Within GAM, HgCd6S7 [R3m] (remark: doubtful: it includes the strain energy of another functional's geometry) is found to have an enthalpy of formation of -0.5 eV/atom.

the Co-Ni-Pt compound CoNiPt₂ [P6̄m2] was studied in AM05 (remark: doubtful: it includes the strain energy of another functional's geometry), where its enthalpy of formation equals 0.0 eV/atom.

Within TPSS, Rb₂KNaCu₂P₂ [Pm] (remark: doubtful: it includes the strain energy of another functional's geometry) is found to have an enthalpy of formation of -0.3 eV/atom.

Within r2SCAN-L, V4Ir4Zn3Cu [I4mm] (remark: doubtful: it includes the strain energy of another functional's geometry) is found to have an enthalpy of formation of -0.4 eV/atom.

Within r2SCAN meta-GGA, Ru₃ZnSi₂ (ruthenium zinc silicide) [P4/mmm] is found to have an enthalpy of formation of -0.5 eV/atom.

Ge₂Sn₃S₆Se₄ [P3m1] was studied in PET-OMat-S+D3(BJ) (machine-learned potential), where its enthalpy of formation equals -0.4 eV/atom.

Within HSE06 hybrid DFT, the Ta-Pd compound Ta₄Pd [I4/m] is found to have an enthalpy of formation of -0.1 eV/atom.

Within r2SCAN meta-GGA, Sc6ZnSe2 [P-62m] is found to have an enthalpy of formation of -0.8 eV/atom.

VMo₂PtS₈ (vanadium molybdenum platinum sulfide) [P2/m] was studied in rev-vdW-DF2, where its enthalpy of formation equals -0.7 eV/atom.

Bi₄SnSe₄ (bismuth tin selenide) [C2/m] was studied in DFT (PBEsol), where its enthalpy of formation equals -0.2 eV/atom.

Ag2MnSiSe4 [I-4] was studied in PET-OMat-S (machine-learned potential), where its enthalpy of formation equals -0.3 eV/atom.

Within rMS-RPBEl, Na₂ScSbSe₄ [P2/m] is found to have an enthalpy of formation of -1.1 eV/atom.